gas-phase reaction Sn(NEtMe)4 → Sn(NEtMe)3 + NEtMe
functional: a collision-limit estimate on r²SCAN-D4//PBE0-D3(BJ)
remark: not checked against measurements
log10 of the upper limit to the high-pressure-limit rate constant (s⁻¹) at 200 °C: 0.2
log10 of the upper limit to the high-pressure-limit rate constant (s⁻¹) at 300 °C: 3.8
log10 of the upper limit to the high-pressure-limit rate constant (s⁻¹) at 400 °C: 6.3

the gas-phase reaction Ru(C6H6)(chd) → Ru(C6H6) + chd, chd: 1,3-cyclohexadiene
functional: a collision-limit estimate on PBE0-D3(BJ)
remark: not checked against measurements
log10 of the upper limit to the high-pressure-limit rate constant (s⁻¹) at 200 °C: -17.5
log10 of the upper limit to the high-pressure-limit rate constant (s⁻¹) at 300 °C: -11.0
log10 of the upper limit to the high-pressure-limit rate constant (s⁻¹) at 400 °C: -6.4

gas-phase reaction Rh(acac)(C4H6) → Rh(acac) + butadiene, C4H6: butadiene, acac: acetylacetonato
functional: a collision-limit estimate on PBE0-D3(BJ)
remark: not checked against measurements; a ground state's spin is unsure
log10 of the upper limit to the high-pressure-limit rate constant (s⁻¹) at 200 °C: -13.6
log10 of the upper limit to the high-pressure-limit rate constant (s⁻¹) at 300 °C: -7.7
log10 of the upper limit to the high-pressure-limit rate constant (s⁻¹) at 400 °C: -3.6

the gas-phase reaction Mo(cod)(CO)4 → Mo(cod)(CO)3 + CO, cod: 1,5-cyclooctadiene
functional: a collision-limit estimate on CCSD(T)//PBE0-D3(BJ)
remark: not checked against measurements
log10 of the upper limit to the high-pressure-limit rate constant (s⁻¹) at 200 °C: 1.9
log10 of the upper limit to the high-pressure-limit rate constant (s⁻¹) at 300 °C: 4.8
log10 of the upper limit to the high-pressure-limit rate constant (s⁻¹) at 400 °C: 6.8

gas-phase reaction Y(hfac)3 → Y(hfac)2 + hfac, hfac: hexafluoroacetylacetonato
functional: a collision-limit estimate on ωB97M(2)//PBE0-D3(BJ)
remark: not checked against measurements
log10 of the upper limit to the high-pressure-limit rate constant (s⁻¹) at 200 °C: -34.0
log10 of the upper limit to the high-pressure-limit rate constant (s⁻¹) at 300 °C: -24.3
log10 of the upper limit to the high-pressure-limit rate constant (s⁻¹) at 400 °C: -17.5

the gas-phase reaction La(vinyl)Cl2 → LaCl2 + vinyl
functional: a collision-limit estimate on PBE0-D3(BJ)
remark: not checked against measurements
log10 of the upper limit to the high-pressure-limit rate constant (s⁻¹) at 200 °C: -17.6
log10 of the upper limit to the high-pressure-limit rate constant (s⁻¹) at 300 °C: -11.3
log10 of the upper limit to the high-pressure-limit rate constant (s⁻¹) at 400 °C: -6.8

gas-phase reaction Ru(C2H4)(CO)4 → Ru(C2H4)(CO)3 + CO
functional: a collision-limit estimate on CCSD(T)//PBE0-D3(BJ)
remark: not checked against measurements
log10 of the upper limit to the high-pressure-limit rate constant (s⁻¹) at 200 °C: 3.2
log10 of the upper limit to the high-pressure-limit rate constant (s⁻¹) at 300 °C: 5.8
log10 of the upper limit to the high-pressure-limit rate constant (s⁻¹) at 400 °C: 7.7

the gas-phase reaction [InFCl2]2 → 2 InFCl2
functional: a collision-limit estimate on ωB97M(2)//PBE0-D3(BJ)
remark: not checked against measurements
log10 of the upper limit to the high-pressure-limit rate constant (s⁻¹) at 200 °C: -2.2
log10 of the upper limit to the high-pressure-limit rate constant (s⁻¹) at 300 °C: 1.6
log10 of the upper limit to the high-pressure-limit rate constant (s⁻¹) at 400 °C: 4.3

the gas-phase reaction SiH3(CH2SiMe3) → SiH3 + CH2SiMe3
functional: a collision-limit estimate on PBE0-D3(BJ)
remark: not checked against measurements
log10 of the upper limit to the high-pressure-limit rate constant (s⁻¹) at 200 °C: -20.2
log10 of the upper limit to the high-pressure-limit rate constant (s⁻¹) at 300 °C: -13.3
log10 of the upper limit to the high-pressure-limit rate constant (s⁻¹) at 400 °C: -8.5

the gas-phase reaction AlH3(NEtMe2) → AlH3 + NEtMe2
functional: a collision-limit estimate on ωB97M-V//PBE0-D3(BJ)
remark: not checked against measurements
log10 of the upper limit to the high-pressure-limit rate constant (s⁻¹) at 200 °C: 3.2
log10 of the upper limit to the high-pressure-limit rate constant (s⁻¹) at 300 °C: 5.7
log10 of the upper limit to the high-pressure-limit rate constant (s⁻¹) at 400 °C: 7.5

gas-phase reaction CuCp(NCMe) → CuCp + MeCN, NCMe: acetonitrile
functional: a collision-limit estimate on r²SCAN-D4//PBE0-D3(BJ)
remark: not checked against measurements
log10 of the upper limit to the high-pressure-limit rate constant (s⁻¹) at 200 °C: -3.2
log10 of the upper limit to the high-pressure-limit rate constant (s⁻¹) at 300 °C: 0.5
log10 of the upper limit to the high-pressure-limit rate constant (s⁻¹) at 400 °C: 3.1

gas-phase reaction BCl2(NEt2) → BCl2 + NEt2
functional: a collision-limit estimate on ωB97M(2)//PBE0-D3(BJ)
remark: not checked against measurements
log10 of the upper limit to the high-pressure-limit rate constant (s⁻¹) at 200 °C: -38.3
log10 of the upper limit to the high-pressure-limit rate constant (s⁻¹) at 300 °C: -28.1
log10 of the upper limit to the high-pressure-limit rate constant (s⁻¹) at 400 °C: -21.0

gas-phase reaction [Ge(OMe)2]2 → 2 Ge(OMe)2
functional: a collision-limit estimate on PBE0-D3(BJ)
remark: not checked against measurements
log10 of the upper limit to the high-pressure-limit rate constant (s⁻¹) at 200 °C: 8.4
log10 of the upper limit to the high-pressure-limit rate constant (s⁻¹) at 300 °C: 10.3
log10 of the upper limit to the high-pressure-limit rate constant (s⁻¹) at 400 °C: 11.7

gas-phase reaction VCl3(OtBu) → VCl3 + OtBu
functional: a collision-limit estimate on CCSD(T)//PBE0-D3(BJ)
remark: not checked against measurements; the program warned about an electronic state
log10 of the upper limit to the high-pressure-limit rate constant (s⁻¹) at 200 °C: -21.5
log10 of the upper limit to the high-pressure-limit rate constant (s⁻¹) at 300 °C: -14.4
log10 of the upper limit to the high-pressure-limit rate constant (s⁻¹) at 400 °C: -9.4

gas-phase reaction TeH(OEt) → TeH + OEt
functional: a collision-limit estimate on r²SCAN-D4//PBE0-D3(BJ)
remark: not checked against measurements; spin-orbit coupling is treated only roughly
log10 of the upper limit to the high-pressure-limit rate constant (s⁻¹) at 200 °C: -2.2
log10 of the upper limit to the high-pressure-limit rate constant (s⁻¹) at 300 °C: 1.3
log10 of the upper limit to the high-pressure-limit rate constant (s⁻¹) at 400 °C: 3.7

gas-phase reaction GeHI3 → GeHI2 + I
functional: a collision-limit estimate on PBE0-D3(BJ)
remark: not checked against measurements
log10 of the upper limit to the high-pressure-limit rate constant (s⁻¹) at 200 °C: -9.1
log10 of the upper limit to the high-pressure-limit rate constant (s⁻¹) at 300 °C: -4.5
log10 of the upper limit to the high-pressure-limit rate constant (s⁻¹) at 400 °C: -1.2

gas-phase reaction ZnCl2(AsH3) → ZnCl2 + AsH3
functional: a collision-limit estimate on CCSD(T)//PBE0-D3(BJ)
remark: not checked against measurements
log10 of the upper limit to the high-pressure-limit rate constant (s⁻¹) at 200 °C: 11.8
log10 of the upper limit to the high-pressure-limit rate constant (s⁻¹) at 300 °C: 12.4
log10 of the upper limit to the high-pressure-limit rate constant (s⁻¹) at 400 °C: 12.8

gas-phase reaction WF2Cl4 → WF2Cl3 + Cl
functional: a collision-limit estimate on ωB97M-V//PBE0-D3(BJ)
remark: not checked against measurements
log10 of the upper limit to the high-pressure-limit rate constant (s⁻¹) at 200 °C: -5.7
log10 of the upper limit to the high-pressure-limit rate constant (s⁻¹) at 300 °C: -1.6
log10 of the upper limit to the high-pressure-limit rate constant (s⁻¹) at 400 °C: 1.2

gas-phase reaction MoI → Mo + I
functional: a collision-limit estimate on CCSD(T)//PBE0-D3(BJ)
remark: not checked against measurements
log10 of the upper limit to the high-pressure-limit rate constant (s⁻¹) at 200 °C: -13.4
log10 of the upper limit to the high-pressure-limit rate constant (s⁻¹) at 300 °C: -8.6
log10 of the upper limit to the high-pressure-limit rate constant (s⁻¹) at 400 °C: -5.3

gas-phase reaction MoF5(OiPr) → MoF5 + OiPr
functional: a collision-limit estimate on PBE0-D3(BJ)
remark: not checked against measurements
log10 of the upper limit to the high-pressure-limit rate constant (s⁻¹) at 200 °C: -9.2
log10 of the upper limit to the high-pressure-limit rate constant (s⁻¹) at 300 °C: -4.1
log10 of the upper limit to the high-pressure-limit rate constant (s⁻¹) at 400 °C: -0.5

the gas-phase reaction Ru(EtCp)(dmpd) → Ru(dmpd) + EtCp, dmpd: 2,4-dimethylpentadienyl
functional: a collision-limit estimate on PBE0-D3(BJ)
remark: not checked against measurements
log10 of the upper limit to the high-pressure-limit rate constant (s⁻¹) at 200 °C: -34.5
log10 of the upper limit to the high-pressure-limit rate constant (s⁻¹) at 300 °C: -24.6
log10 of the upper limit to the high-pressure-limit rate constant (s⁻¹) at 400 °C: -17.7

gas-phase reaction Ti(NHtBu)(NMe2)3 → Ti(NMe2)3 + NHtBu
functional: a collision-limit estimate on ωB97M-V//PBE0-D3(BJ)
remark: not checked against measurements; unsure, as CCSD(T) disagrees
log10 of the upper limit to the high-pressure-limit rate constant (s⁻¹) at 200 °C: -18.0
log10 of the upper limit to the high-pressure-limit rate constant (s⁻¹) at 300 °C: -11.4
log10 of the upper limit to the high-pressure-limit rate constant (s⁻¹) at 400 °C: -6.7

gas-phase reaction AsH2(OMe) → AsH2 + OMe
functional: a collision-limit estimate on r²SCAN-D4//PBE0-D3(BJ)
remark: not checked against measurements
log10 of the upper limit to the high-pressure-limit rate constant (s⁻¹) at 200 °C: -9.6
log10 of the upper limit to the high-pressure-limit rate constant (s⁻¹) at 300 °C: -4.8
log10 of the upper limit to the high-pressure-limit rate constant (s⁻¹) at 400 °C: -1.4

gas-phase reaction PbH2 → PbH + H
functional: a collision-limit estimate on r²SCAN-D4//PBE0-D3(BJ)
remark: not checked against measurements; spin-orbit coupling is treated only roughly
log10 of the upper limit to the high-pressure-limit rate constant (s⁻¹) at 200 °C: -6.9
log10 of the upper limit to the high-pressure-limit rate constant (s⁻¹) at 300 °C: -3.0
log10 of the upper limit to the high-pressure-limit rate constant (s⁻¹) at 400 °C: -0.2